crystal & space group & case & theory & remark & result \\
\hline
HfO2 & Pca21 & vacancy of O, on the O site with 4 Hf neighbours at a mean 2.18 Å, net spin 0 μB at charge 0 and 1 μB at charge -1 & HSE06 + one-dimensional multiphonon theory & such values missed their lab check badly, and real capture can be far faster & direct MPE electron capture cross section at room temperature (initial charge 0) 9.8e-15 cm²; direct MPE electron capture cross section at 150 K (initial charge 0) 1.6e-14 cm²; direct MPE electron capture cross section at 450 K (initial charge 0) 7.1e-15 cm²; direct multiphonon rate coefficient for electron capture at room temperature into the defect with initial charge q = 0 8.3e-08 cm³/s; thermal activation energy of σ_n near 300 K, electron capture at q = 0 -0.02 eV \\
alpha-quartz SiO2 & P3221 & Br on O's site, net spin 0 μB at charge +1 and 1 μB at charge 0 & HSE06 + one-dimensional multiphonon theory & one vibration describes it poorly; from an extrapolated curve; other routes probably dominate; near or past the s-wave limit, so it only shows fast capture; such values missed their lab check badly, and real capture can be far faster & direct MPE electron capture cross section at room temperature (initial charge +1) 3.2e-17 cm²; direct MPE electron capture cross section at 150 K (initial charge +1) 1.8e-19 cm²; direct MPE electron capture cross section at 450 K (initial charge +1) 5e-16 cm²; direct multiphonon rate coefficient for electron capture at room temperature into the defect with initial charge q = +1 5.4e-10 cm³/s; thermal activation energy of σ_n near 300 K, electron capture at q = +1 0.20 eV \\
wurtzite GaN & P63mc & Mo on Ga's site, net spin 1 μB at charge +2 and 2 μB at charge +1 & r2SCAN + one-dimensional multiphonon theory with HSE06 coupling & other routes probably dominate; such values missed their lab check badly, and real capture can be far faster & direct MPE electron capture cross section at room temperature (initial charge +2) 1.1e-18 cm²; direct multiphonon hole capture cross-section at room temperature, charge state +1 3.8e-21 cm² \\
β-Si₃N₄ & - & Ta_Si center, net magnetization 0 μB (q = -1), 1 μB (q = -2) & HSE06 + one-dimensional multiphonon theory & the spin is unsure; other routes probably dominate; such values missed their lab check badly, and real capture can be far faster & direct MPE electron capture cross section at room temperature (initial charge -1) 3.3e-20 cm²; direct MPE electron capture cross section at 150 K (initial charge -1) 5.5e-21 cm²; direct MPE electron capture cross section at 450 K (initial charge -1) 6.8e-20 cm²; direct multiphonon rate coefficient for electron capture at room temperature into the defect with initial charge q = -1 4.5e-13 cm³/s; thermal activation energy of σ_n near 300 K, electron capture at q = -1 0.05 eV \\
4H-SiC & P6₃mc & B_Si–V_Si complex, both defect sites at hexagonal (h) Si positions, net magnetization 3 μB in charge state -2 and 2 μB in charge state -3, with charge state -3 in a metastable structure & HISS + one-dimensional multiphonon theory with HSE06 coupling & the spin is unsure; the pair isn't bound at some charges; from an extrapolated curve; such values missed their lab check badly, and real capture can be far faster & direct MPE electron capture cross section at room temperature (initial charge -2) 1.2e-19 cm² \\
β-Ga₂O₃ & C2/m & Ni_Ga center, Ga site type: 6 × O at mean 2.00 Å, spin polarization 0 μB at q = +1 and 1 μB at q = 0 & HSE06 + one-dimensional multiphonon theory & from an extrapolated curve; other routes probably dominate; such values missed their lab check badly, and real capture can be far faster & direct MPE electron capture cross section at room temperature (initial charge +1) 1.1e-24 cm²; direct MPE electron capture cross section at 450 K (initial charge +1) 1.3e-23 cm²; direct multiphonon rate coefficient for electron capture at room temperature into the defect with initial charge q = +1 2.5e-17 cm³/s \\
monoclinic ZrO₂ & P2₁/c & Rh_Zr center, spin state with total moment 1 μB for defect charge -4 and 0 μB for defect charge -5, metastable form of the defect at charge -4 & HSE06 + one-dimensional multiphonon theory & one charge is never the lowest (negative U); it has rearranged away from the named sites; one vibration describes it poorly; the repulsion is overstated; such values missed their lab check badly, and real capture can be far faster & direct MPE electron capture cross section at room temperature (initial charge -4) 4.6e-24 cm²; direct MPE electron capture cross section at 450 K (initial charge -4) 1.2e-22 cm²; direct multiphonon rate coefficient for electron capture at room temperature into the defect with initial charge q = -4 3.1e-17 cm³/s; thermal activation energy of σ_n near 300 K, electron capture at q = -4 0.23 eV \\
InGaZnO4 & P2/m & S on O's site, with its cations ordered, on the O site with 1 Ga + 3 In neighbours at a mean 2.15 Å, net spin 1 μB at charge +5 and 0 μB at charge +4, in a metastable form at charge +4 & HISS + one-dimensional multiphonon theory with HSE06 coupling & it has rearranged away from the named sites; one charge is never the lowest (negative U); an unsure charge correction; from an extrapolated curve; other routes probably dominate; such values missed their lab check badly, and real capture can be far faster & direct MPE electron capture cross section at room temperature (initial charge +5) 9.1e-17 cm² \\